ωB97M-V//ωB97X-D3(BJ) run on the gas-phase dissociative ionization e⁻ + GeH2Ph → GeHPh + H⁺ + 2 e⁻ (remark: not checked against measurements) finished: 0 K thermochemical threshold energy = 15.68 eV
r2SCAN+rVV10 run on pristine Ru(0001), surface Ru atom (bonded to 9 Ru, and to C of the adsorbate; 0.1 Å above the adsorbate-free surface's top heavy atom) beside the adsorbed product of the step Me* → CH2* + H* (earlier: Me is adsorbed alone), coverage 0.99 × 10¹⁴ cm⁻² (remark: the product may have lower forms) finished: shortest Ru–Ru bond length = 2.61 Å, longest Ru–Ru bond = 2.80 Å, surface–adsorbate Ru–C bond length = 2.06 Å
B2GP-PLYP-D3(BJ)//ωB97X-D3(BJ) run on the gas-phase dissociative electron attachment e⁻ + WOI → WO + I⁻ (remark: not checked against measurements; a ground state's spin is unsure) finished: 0 K thermochemical threshold energy = 0.27 eV
PBEsol run on La3Al (Pm-3m), r2SCAN structure (remark: the lattice has imaginary phonons at 295 K in one or more functionals) finished: G/A (ballistic) across (001) = 0.620 ×10¹⁵ S/m², G/A (ballistic) across (110) = 0.639 ×10¹⁵ S/m², G/A (ballistic) across (111) = 0.656 ×10¹⁵ S/m²
RPBE//r2SCAN+rVV10 run on a-InGaZnO4 with 6.9 OH/nm², reaction O-InCl2* + H2O → O-InCl(OH)* + HCl (co-reactant's ligand exchange; following O-H* + InCl3 → O-InCl2* + HCl; the grafted In is bonded to three O of the surface), 1.16 nm² surface cell (remark: not checked against measurements; one patch of a glass that a learned potential made) finished: E_ads before reaction (negative = bound) = -0.49 eV, reaction energy from separated reactants to separated products = 0.38 eV
LAK on r2SCAN geometries run on a-In-Ga-O (cation ratio In:Ga = 3:1), O atom (bonded to 2 In and 1 Ga; 3.94 Å from the defect) at an O vacancy (charge 0; the missing O was bonded to 1 In and 2 Ga; nearest metals Ga at 2.0 Å, In at 2.0 Å, Ga at 2.7 Å, Ga at 3.2 Å and In at 3.5 Å) (remark: such values missed their lab check; a learned potential made the glass) finished: electric quadrupole coupling constant C_Q of the O-17 nucleus = 5.38 MHz
PBEsol run on rutile TiO2, (001) thin film, -2% in-plane biaxial strain, P42/mnm structure, parent rutile axes a ≤ b (remark: the same calculation in r2SCAN+rVV10 missed its lab check; r2SCAN+rVV10 missed a lab check of how strain shifts anatase's soft mode; undoped rutile TiO2 comes out much too soft) finished: polar soft-mode frequency ωSM along a = 123 cm-1, frequency of the soft mode polarized along b = 123 cm-1, frequency of the soft mode polarized along c = 104 cm-1, proportion of the ionic dielectric response along a arising from the soft phonon = 0.97, fractional soft-mode contribution to ε_ion along b = 0.97, relative contribution of the soft mode to the lattice dielectric constant along c = 1
HISS run on an interstitial N2 molecule in amorphous In-Ga-Zn oxide (In:Ga:Zn = 2:1:1), at a site beside a void where it rests at charge 0 as an N2 molecule, with N bonded to no metal, and N bonded to no metal, Fermi level at the conduction band minimum, against N2 gas (remark: a learned potential made the glass; not checked against measurements; without dispersion; one site in one model) finished: formation energy in charge state 0 = 1.12 eV
r2SCAN+rVV10 run on SrO-terminated tetragonal SrTiO3(001), hydroxylated with 3.3 two-Sr-bridging OH and 3.3 lattice OH per nm², with AlCl3 adsorbed, molecular adsorbate, areal density 0.83 nm⁻² (remark: the real surface's reconstruction is left out; the surface is metastable, as it has a lower form) finished: adsorbate net charge from Bader analysis = -0.01 e, vacuum level shift upon adsorption = 1.36 eV
r2SCAN run on platinum dialuminide (Fm-3m), nitrogen in an interstitial position (N_i), 1 bar N2 atmosphere, in the absence of compound formation (remark: not checked against measurements; a lower, broken-up form of the interstitial isn't counted) finished: base-10 logarithm of the solid solubility of nitrogen at 100 °C in atoms per matrix atom = -20.2, base-10 logarithm of the solid solubility of nitrogen at 400 °C in atoms per matrix atom = -13.0, base-10 logarithm of the solid solubility of nitrogen at 800 °C in atoms per matrix atom = -9.6
HSE06 on r2SCAN geometries run on cadmium(II) telluride (F-43m), O replacing Te at a full screw dislocation, Burgers vector 1/2⟨110⟩, line along ⟨110⟩, core structure: shuffle set, in the middle of a six-membered ring, one defect per 18.5 Å of line (remark: the same calculation in r2SCAN missed its lab check in Si) finished: binding energy to the dislocation (positive = attractive) at a Fermi level 0.12 eV above the VBM = 1.14 eV, binding energy to the dislocation (positive = attractive) at a Fermi level 1.41 eV above the VBM = 0.76 eV
ωB97M-V//ωB97X-D3(BJ) run on gas-phase dissociation Ir(Me-amd)(C2H4)⁺ → Ir(Me-amd)⁺ + C2H4, Me-amd: N,N'-dimethylacetamidinato (remark: not checked against measurements) finished: reaction energy for dissociation at 0 K = 2.37 eV
ωB97M-V/C-PCM//B3LYP-D4 run on the aqueous cleavage of the Ga-Sb bond of GaCl2(H2O)-SbH2 (a cluster model of GaSb) by HBr, 3 further explicit waters, etchant at 1 mol/L, its parts already together, a path on which the metal first binds the new group (remark: this method missed its lab check; the metal has fewer neighbors than in many solids, so may react far more easily than its film; the metal may hold too few waters; ωB97M-V's barriers on metals are below measured ones) finished: activation free energy at 25 °C (largest rise from the reactants or any earlier minimum) = 78.0 kJ/mol, decadic logarithm of the Eyring–Polanyi rate per bond in s⁻¹ at 25 °C with the pre-formed etchant complex at 1 mol dm⁻³ = -0.9
r2SCAN+rVV10 on rescaled rev-vdW-DF2 geometries run on Si in place of one Mo atom 1.7 Å below the Si-terminated hexagonal MoSi2(10-11) surface, Si shifts off the site during geometry optimization (remark: the same calculation in rev-vdW-DF2 missed its lab check on pure metals) finished: substitution energy of Si for Mo relative to bulk Si and bulk Mo = 2.22 eV, ΔE_seg (this site minus the equivalent site at 4.6 Å depth) = -2.35 eV
transition-state theory on HSE06-D3(BJ)//r2SCAN+rVV10 run on amorphous SiO2 with 4.1 OH per nm², reaction [CO2]H* + RuO4 → [CO2]ORuO2(OH)* at a full inhibitor layer of HCOOH (bound by HCOOH + OH* → CHO2* + H2O; 4.1 per nm²), less one molecule per cell,, 1.45 nm² cell, gas at 10 Pa (remark: not checked against measurements; one patch of a glass that a learned potential made; the reference layer relaxed to a lower form; the slab has a lower form; with estimated vibrations) finished: Ea(from adsorbed state, 250 °C) in the Arrhenius rate law = 0.75 eV, log10(k/s⁻¹) from the adsorbed state at 250 °C = 4.5, common logarithm of the rate coefficient for the reverse process (per second) at 250 °C = -13.5, log10 of the reaction probability per impingement at T = 250 °C = -5.2
LAK on r2SCAN geometries run on amorphous In-Ga-Zn oxide (In:Ga:Zn = 1:3:6), O atom (bonded to 2 Ga and 2 Zn; 2.49 Å from the defect) at an O vacancy holding one H (charge +1; as H on metal; the missing O was bonded to 2 Ga and 2 Zn; nearest metals Ga at 1.8 Å, Ga at 2.3 Å, Zn at 2.3 Å, Zn at 2.5 Å and Zn at 3.2 Å) (remark: such values missed their lab check; a learned potential made the glass) finished: electric quadrupole coupling constant C_Q of the O-17 nucleus = -2.57 MHz
r2SCAN+rVV10//rev-vdW-DF2 run on Mo(NH)F2(ad) → MoNF2(ad) + H(ad) on β-Mo2N(001) (Mo/N-terminated) (remark: this method puts whole depositions too far uphill) finished: reaction energy with each species adsorbed separately = 0.10 eV
r2SCAN-D4/SMD//B3LYP-D4 with no outer waters run on aqueous ligand substitution [TaO(OH)3(H2O)2] + CH2O2 → [Ta(CHO2)(OH)4(H2O)] + H2O, ligand, in any protonation state: formate (remark: not checked against measurements, and ωB97M-V/SMD's mean absolute error on binding constants is 8.1 log units) finished: common logarithm of the reaction equilibrium constant at 25 °C = 5.9
transition-state theory on HSE06-D3(BJ)//r2SCAN+rVV10 run on hydroxylated α-Al2O3(0001), with 15.3 bridging OH per nm², reaction O-H* + Si(nPr)Cl3 → O-Si(nPr)Cl2* + HCl (first ligand exchange), 1.37 nm² cell (remark: r2SCAN+rVV10 missed its lab check on barriers) finished: lg(k/s⁻¹), adsorbed state → TS, at 100 °C = -3.3, lg(k/s⁻¹), adsorbed state → TS, at 200 °C = -0.2, lg(k/s⁻¹), adsorbed state → TS, at 300 °C = 1.9, lg(k/s⁻¹), adsorbed state → TS, at 400 °C = 3.3
r2SCAN-D4/SMD//B3LYP-D4 with no outer waters run on aqueous conversion of [Zr(NH2O)(OH)3(H2O)2] (distorted pentagonal bipyramidal, singlet, ligand bound by 1 O on N and 1 amine N) to [Zr(NH2O)(OH)3(H2O)] (trigonal prismatic, singlet, ligand bound by 1 O on N and 1 amine N), balanced by liquid water; ligand, in any protonation state: hydroxylamine (remark: not checked against measurements) finished: standard Gibbs energy change at 25 °C = -4.4 kJ/mol
r2SCAN-D4/SMD//B3LYP-D4 run on the aqueous cleavage of the Si-O bond of Si(OSiH3)F2-OSiH3 (a cluster model of SiO2) by H2SO4, 3 further explicit waters, etchant at 1 mol/L, its parts already together, associative path (remark: this method missed its lab check) finished: G_rel of the reactant complex (RC) at 25 °C, with the infinitely separated reactants set to zero = 33.4 kJ/mol, G_rel of the 1st TS (forming Si–O bond, 25 °C, zero at separated reactants) = 58.9 kJ/mol, free energy of intermediate 1 (adduct) at 25 °C with respect to the separated reactants = 51.3 kJ/mol, ΔG(separated reactants → adduct Int2) at 25 °C = 69.0 kJ/mol, Gibbs free energy change from the separated reactants to the product complex at 25 °C = 50.2 kJ/mol
LDA run on polar o-HfO2 with 12.5% of the cations replaced by Al and 3.12% of the O sites left vacant as compensation, one Hf28Al4O62 quasi-random supercell as a single-domain (111) film, equibiaxial strain of 0%, Voigt axes set with 1 on the long axis and 3 on the polarization vector counted from the fluorite structure (remark: not checked against measurements; a more distorted form of the stress-free polar phase is lower) finished: elastic tensor component C44 = 84 GPa, elastic tensor component C55 = 61 GPa, elastic tensor component C66 = 109 GPa
r2SCAN run on ZnO (P63mc) with H on 2.78% of the O sites (1.2×10²¹ cm⁻³), periodic array of neutral dopants, at the undoped r2SCAN lattice, site symmetry 3m, no spin-orbit coupling (remark: the same calculation in HSE06 missed its lab check; another form is close in energy, and other methods may prefer it) finished: BM shift (undoped host, RBA, same electron density n) = 1.353 eV, electron optical mass (pristine host, rigid-band model, same carrier concentration) = 0.470 m_e, ħω_p (unscreened, undoped host in the RBA, equal electron density) = 1.86 eV
PBE0-D3(BJ) on r2SCAN+rVV10 geometries run on amorphous AlN, reaction Al-N + NH3 → Al-NH2 + H-N of one molecule with one Al-N bond, at one 2.06 Å bond picked for a low transition state, with the attacked Al bonded to 5 N, and the leaving N to 4 Al at angles of 99°, 116° and 137° to the bond (remark: barely checked against measurements; a learned potential made the glass; other bonds change too; probably about 0.2 eV too low, to judge by coupled cluster on molecules; the search is unsure in glasses with a metal; includes the molecule's move from another atom, where it may react more easily; next to no barrier is left with zero-point energy) finished: activation energy relative to the molecule's lowest-energy state next to the bond = 0.06 eV